Simulation summary

| Compound | System | Theory | Remark | d_SAM (top uncoated-surface atom to top adsorbate atom, excl. H) [Å] |
|---|---|---|---|---|
| bare tetragonal SrTiO3(001), TiO2-ended | ordered monolayer of the sulfonic acid C6H6O3S (R-SO3H → RSO3* + H*, R = phenyl, H* on a surface anion), 4.95 molecules per square nanometre, with 3 in the computational cell | rev-vdW-DF2 | this kind of calculation missed its lab check | 7.1 |
| clean monoclinic ZrO2(-111) | ordered monolayer of the phosphonic acid C11H25O4P (R-PO(OH)2 → RPO3H* + H*, R = 11-hydroxyundecyl, H* on a surface anion), 4.51 molecules per square nanometre, with 2 in the computational cell | rev-vdW-DF2 | this kind of calculation missed its lab check; a proton has passed between the heads, so the equation gives their average form | 14.6 |
| clean (100) facet of ZrN | ordered monolayer of the carboxylic acid C19H38O2 (R-COOH → RCOO* + ½ H2, R = octadecyl), 3.18 molecules per square nanometre, with 1 in the computational cell | rev-vdW-DF2 | this kind of calculation missed its lab check | 15.7 |
| bare Ta(110) surface | ordered monolayer of the carboxylic acid C12H25NO2 (R-COOH → RCOO* + ½ H2, R = 11-aminoundecyl), 3.72 molecules per square nanometre, with 2 in the computational cell | rev-vdW-DF2 | this kind of calculation missed its lab check; a carboxylate has bent over, and binds through its carbon too | 11.8 |